First-principles data

TiMgF6 (space group R-3) by DFT (LDA) (remark: doubtful: it includes the strain energy of another functional's geometry) => formation enthalpy -3.70 eV atom⁻¹
SnBa2OS3 (space group Immm) by DFT-HSE06 => formation enthalpy -1.72 eV atom⁻¹
K3TaS4 (space group P-43m) by PET-MAD-S 1.6 (machine-learned potential) => formation enthalpy -1.44 eV atom⁻¹
Zn2Be2STe3 (space group Pm) by DFT-r2SCAN => formation enthalpy -0.60 eV atom⁻¹
MoW2Ta (space group Immm) by DFT (LDA) => formation enthalpy -0.12 eV atom⁻¹
Mg4SSe2Te (space group R3m) by AM05 => formation enthalpy -1.10 eV atom⁻¹
Be2Ge2PBi3 (space group C2) by DFT-PBEsol => formation enthalpy 0.16 eV atom⁻¹
Sc4PSb3 (space group Cmmm) by PET-OMat-S (machine-learned potential) => formation enthalpy -1.03 eV atom⁻¹
Ba3Ca (space group Fm-3m) by WC => formation enthalpy 0.01 eV atom⁻¹
Y4Zr2CN5 (space group C2/m) by DFT-PBEsol => formation enthalpy -1.63 eV atom⁻¹
Al2Cu2Zn2ZrHf (space group P-4m2) by DFT-r2SCAN => formation enthalpy -0.26 eV atom⁻¹
MgScCu (space group I4mm) by optPBE-vdW => formation enthalpy -0.15 eV atom⁻¹
Au2Ga (space group P63/mmc) by AM05 => formation enthalpy -0.03 eV atom⁻¹
GaZnAu2Mg (space group P3m1) by PBEsol+D3(BJ) (remark: doubtful: it includes the strain energy of another functional's geometry) => formation enthalpy -0.33 eV atom⁻¹
MnN (space group P-62m) by TPSS (remark: doubtful: it includes the strain energy of another functional's geometry) => formation enthalpy -0.08 eV atom⁻¹
AlCoRuMn (space group F-43m) by DFT-r2SCAN => formation enthalpy -0.36 eV atom⁻¹